First-principles data

According to HSE06-D3(BJ)//r²SCAN+rVV10, the reaction Si2H6(g) → SiH3* + SiH3* (dissociative adsorption; SiH3 goes to the In atom and SiH3 to the Sb atom) at two bonded surface atoms (bare In and bare Sb) on clean (110) surface of InSb (1.80 nm² surface cell) (remark: r2SCAN+rVV10 missed its lab check on barriers) has an energy barrier measured from the adsorbed state of 1.64 eV, an ETS relative to separated reactants of 0.90 eV, a reverse activation energy of 1.86 eV and an overall barrier height, largest energy difference between any state and a later, higher one of 1.64 eV.
At the r²SCAN+rVV10 level, the reaction Ge-H* + ZnEt2 → Ge-ZnEt* + C2H6 (ligand exchange on a hydrogen-ended surface) on Ge(111), with one H on each top Ge atom (1.25 nm² cell) (remark: not checked against measurements) shows an energy barrier measured from the adsorbed state of 1.02 eV, an ETS relative to separated reactants of 0.60 eV, a ΔE‡_rev (adsorbed products) of 2.09 eV and an energetic span of the reaction path, desorption included (largest rise from any state to a later one) of 1.02 eV.
At the rev-vdW-DF2//r²SCAN+rVV10 level, the etch step CF3I(g) → CF3 (on 1 O) + I (on 1 Al), with the surface's O-Al and O-Al formed (CF3I breaking its C-I bond) on Al₂O₃(0001) (α phase, clean surface) (1.37 nm² surface cell) (remark: not checked against measurements; the saddle may be that of another motion) shows an activation energy Ea with respect to the adsorbed reactant state of 2.01 eV, a TS energy relative to isolated reactants of 1.44 eV and a reverse activation energy of 2.76 eV.
At the RPBE//r²SCAN+rVV10 level, the reaction HfCl4 → HfCl3* + Cl* (dissociative adsorption) on uncovered monoclinic WO₃(001) (1.08 nm² surface cell) (remark: r2SCAN+rVV10 missed its lab check on barriers; the saddle may be that of another motion) shows a highest minimum-to-saddle barrier of 1.00 eV, an ETS relative to separated reactants of 1.23 eV, a reverse activation energy, taken as the largest rise from a minimum to a saddle point of 0.03 eV and an overall barrier height, largest energy difference between any state and a later, higher one of 1.23 eV.
At the r²SCAN+rVV10 level, the reaction Ge-O + NH3 → Ge-NH2 + H-O of one molecule with one Ge-O bond in amorphous GeO2 (mean over 3 typical bonds) (remark: barely checked against measurements; a learned potential made the glass; probably about 0.2 eV too low, to judge by coupled cluster on molecules; at some sites the attacked bond doesn't fully break; a higher saddle may lie on the way; includes the molecule's move from another atom, where it may react more easily; at some sites a higher saddle may lie on the way) shows an activation energy relative to the molecule's lowest-energy state next to the bond of 1.94 eV.
At the rev-vdW-DF2//r²SCAN+rVV10 level, the ligand transfer F* + SiCl(CH3)3 → Cl* + SiF(CH3)3, which hands Cl to a top Li atom (originally bonded to 5 F) on LiF(100) (1.18 nm² cell) (remark: r2SCAN+rVV10 missed its lab check on barriers) shows an energy barrier from the adsorbed state of 1.35 eV, a transition state energy with respect to the separated reactants of 1.07 eV and a barrier for the reverse step, starting from the adsorbed products of 0.56 eV.
At the PBE0-D3(BJ) on r²SCAN+rVV10 geometries level, the reaction Ti-O + H2 → Ti-H + H-O of one molecule with one Ti-O bond in amorphous-phase SrTiO₃ (for one 1.74 Å bond taken as typical, with O (coordinated to 1 Ti and 3 Sr, at 111°, 127° and 142° to the bond) displaced from the attacked Ti (5-fold coordinated by O)) (remark: barely checked against measurements; a learned potential made the glass; other bonds change too; probably about 0.2 eV too low, to judge by coupled cluster on molecules; the search is unsure in glasses with a metal; reducing the cations instead may be far more favourable; includes the molecule's move from another atom, where it may react more easily; the attacked bond doesn't fully break) shows an activation energy relative to the molecule's lowest-energy state next to the bond of 1.09 eV.
According to rev-vdW-DF2//r²SCAN+rVV10, the reaction GeH3Cl(g) → GeH3* + Cl* (dissociative adsorption; the two halves go to facing atoms of two dimer rows) at whichever two nearby dimer atoms give the lowest path (bare Si and bare Si) on unpassivated, adsorbate-free Si(001) surface, 2×1 (2.36 nm² surface cell) (remark: r2SCAN+rVV10 missed its lab check on barriers; a state with two lone dangling bonds may have a lower, spin-polarized form; the saddle may be that of another motion) has an energy barrier measured from the adsorbed state of 0.10 eV and an overall barrier height, largest energy difference between any state and a later, higher one of 0.10 eV.
According to rev-vdW-DF2//r²SCAN+rVV10, the etch step *Sn + *OH + HCl(g) + H2O(g) → *Sn-Cl + H2O(g) + H2O(g) (HCl turning OH into H2O, with H2O as the proton's relay) on hydroxylated rutile SnO2(110), with 4.7 terminal OH and 4.7 bridging OH per nm² (1.29 nm² cell) (remark: not checked against measurements; a barrierless path may exist; may be too low, as electrons may enter the slab's coarsely sampled conduction band; sensitive to the slab's thickness) has an activation energy Ea with respect to the adsorbed reactant state of 0.55 eV.
At the r²SCAN+rVV10 level, the reaction O-H* + O-Sn(NMe2)3* → (O)2Sn(NMe2)2* + HNMe2 (later ligand exchange; following O-H* + Sn(NMe2)4 → O-Sn(NMe2)3* + HNMe2; the grafted Sn is bonded to two O of the surface) on hydroxylated m-HfO₂(1̄11) (2.3 terminal OH nm⁻², 2.3 bridging OH nm⁻²) (1.31 nm² surface cell) (remark: this method missed its lab check on barriers) shows an activation energy Ea of 1.15 eV and a ΔE‡_rev (adsorbed products) of 0.42 eV.
According to RPBE//r²SCAN+rVV10, the reaction Sn-O-H* + SiH(NMe2)3 → Sn-O-SiH(NMe2)2* + HNMe2 (next cycle's ligand exchange; following O-H* + SnCl4 → O-SnCl3* + HCl and then O-SnCl3* + H2O → O-SnCl2(OH)* + HCl and then O-SnCl2(OH)* + H2O → O-SnCl(OH)2* + HCl and then O-SnCl(OH)2* + H2O → O-Sn(OH)3* + HCl; the grafted Sn is bonded to one O and one OH of the surface) on SiO₂(101) (α-cristobalite, 4.9 single silanols/nm²) (1.63 nm² supercell) (remark: r2SCAN+rVV10 missed its lab check on barriers; a lower path may exist; the barrier may be largely the molecule's release from another site; the starting surface has a lower form) has a reaction barrier with respect to the adsorbed initial state of 0.79 eV, a TS energy relative to isolated reactants of 1.11 eV, a ΔE‡_rev (adsorbed products → TS) of 1.57 eV and an overall barrier for reaction and desorption, taken as the largest uphill energy difference from any earlier to any later state of 1.11 eV.
According to HSE06-D3(BJ)//r²SCAN+rVV10, the reaction OH* → O* + H* (decomposition of an adsorbed fragment; the group's H moves to a surface N atom that is three or more bonds from its site, and its O atom bonds to a surface Al atom that is two bonds from its site) at two bonded surface atoms (Al-OH and N-H) on otherwise bare AlN(101̄0) surface (1.23 nm² supercell) (remark: r2SCAN+rVV10 missed its lab check on barriers) has an Ea of 1.37 eV and a reverse activation energy of 1.15 eV.
At the rev-vdW-DF2//r²SCAN+rVV10 level, the reaction GaCH3* → Ga* + CH3* (decomposition of an adsorbed fragment; the group's CH3 moves to a surface Ge atom that is bonded to its site) bridging neighbouring atoms of two dimers in one row (Si and Si) on otherwise adsorbate-free Si₀.₅Ge₀.₅(001) 2×1 surface, epitaxially strained to Si (−2.0%) (2.36 nm² surface cell) (remark: r2SCAN+rVV10 missed its lab check on barriers; one random arrangement of the alloy; the reference surface relaxed to a lower form) shows an activation energy Ea of 1.00 eV and a reverse activation energy of 1.52 eV.
According to ωB97M-V//r²SCAN+rVV10, the reaction BH2* → BH* + H* (decomposition of an adsorbed fragment; the group's H moves to a surface Si atom that is two bonds from its site) at two neighbouring atoms of a step's edge (Si-BH2 and bare Si) on otherwise H-covered 4H-SiC(000-1) with bilayer steps (2.62 nm² cell) (remark: r2SCAN+rVV10 missed its lab check on barriers; a higher saddle may lie on the way) has an activation energy Ea of 0.65 eV and a reverse activation energy of 0.26 eV.
At the rev-vdW-DF2 on r²SCAN+rVV10 geometries level, the reaction Si-O + HF → Si-F + H-O of one molecule with one Si-O bond in amorphous-phase CaMgSi₂O₆ (site selected as typical, Si–O distance 1.65 Å, first shell of 4 O for the attacked Si and 2 Si for the leaving O, Si–O–Si = 121°) (remark: barely checked against measurements; a learned potential made the glass; other bonds change too; probably about 0.2 eV too low, to judge by coupled cluster on molecules; the search is unsure in glasses with a metal; includes the molecule's move from another atom, where it may react more easily) shows an activation energy relative to the molecule's lowest-energy state next to the bond of 1.77 eV.
According to HSE06-D3(BJ)//r²SCAN+rVV10, the reaction O-AlEt2* + H2O → O-AlEt(OH)* + C2H6 (co-reactant's ligand exchange; following O-H* + AlEt3 → O-AlEt2* + C2H6; the grafted Al is bonded to one O and one OH of the surface) on non-crystalline Ta₂O₅ with 4.7 surface OH per nm² (1.27 nm² surface cell) (remark: r2SCAN+rVV10 missed its lab check on barriers; a lower path may exist; one patch of a glass that a learned potential made) has an energy barrier measured from the adsorbed state of 1.04 eV, an ETS relative to separated reactants of 0.22 eV and a ΔE‡_rev (adsorbed products) of 1.97 eV.